1. Ni(pyz)2(SnF₆) under +0.5% strain: r2SCAN-D4 geometry with van der Waals radii free diameter at the neck 3.08 Å
2. La₃AsS₃ (R3c): DD-r2SCANH with spin-orbit coupling excess of the least direct gap over the band gap by DD-r2SCANH 0.00 eV
3. PdCa₂H₄ (I4/mmm): r2SCAN+rVV10 volume 12.2 Å³ per atom
4. LAU-type SiO₂ containing 0 bridging CF₂ groups: r2SCAN-D4 stiffness under even strain 38.6 GPa, density 1.82 g/cm³
5. EuRaO₂ (R-3m): DFT (r2SCAN) density 8.83 g/cm³, energy above competing phases 57 meV/atom, cohesive energy 5.05 eV/atom, states at Fermi level 0.71 per eV per atom
6. Cu₂Lu₂Li₂P₃ (P-3m1): DFT (r2SCAN) net moment 0.00 μB per atom
7. Pt₃Ni/Re/Ru(0001) slab strained by −1.8% and held at 190 °C: RPBE harmonic vibrations M-CO stretch of atop CO 456 cm⁻¹, C-O stretch of atop CO 2062 cm⁻¹
8. UTaO5F (P-1), orbitals: F O Ta U: r2SCAN+rVV10 exfoliation energy 13.1 meV/Å², share of F s at the top of a free layer's filled states 0.0 %, share of F p at the top of a free layer's filled states 1 %, share of O s at the top of a free layer's filled states 0.0 %, share of O p at the top of a free layer's filled states 64 %, share of Ta s at the top of a free layer's filled states 0.0 %
9. ordered Ba₀.₂Sr₀.₈O (I4/m): an optimally tuned hybrid (PBE-based, with a spin-orbit correction) calculated excess of the least direct gap over the band gap, by the optimally tuned hybrid 0.00 eV
10. SnZnMgSe₄ (I-4): hybrid DFT (HSE06) calculated least direct gap 1.92 eV
11. LaFeCoP2 (I-4m2): DFT (r2SCAN) energy of formation -0.95 eV per atom
12. KZrS2 (R-3m), (10-14) surface: DFT (PBE) surface energy 0.25 J/m²